Calculated properties

Crystal  Space group  System  Method  Remark  Result
β-silicon nitride  P6₃/m  Tiᵢ, charge +1, spin 3/2, about S6 symmetry, nucleus: Si with 4 N at 1.73 to 1.74 Å, 5.75 Å from the atom with the most spin, mean of 6 alike  DD-PBE0 on HSE06 geometries  the isotropic part lacks core polarization  ²⁹Si isotropic hf coupling (Axx + Ayy + Azz)/3 -0.34 MHz; anisotropic HF interaction constant b for ²⁹Si (defined by A∥ = a + 2b) -0.10 MHz
HfZrO4  Pc  vacancy of O, polar orthorhombic phase, Hf and Zr in alternate (001) planes, charge +1, spin 1/2, on the O site with 1 Hf and 2 Zr at a mean 2.11 Å, about C1 symmetry, nucleus: O with 2 Hf at 2.05 to 2.14 Å and 1 Zr at 2.13 Å, 3.21 Å from the atom with the most spin  DD-PBE0 on HSE06 geometries  -  ¹⁷O hyperfine coupling (Axx + Ayy + Azz)/3 -10.1 MHz; b(¹⁷O) in A∥ = a + 2b -4.04 MHz; ¹⁷O quadrupole coupling constant 1.26 MHz; Voronoi atomic spin population ρ 0.048 electrons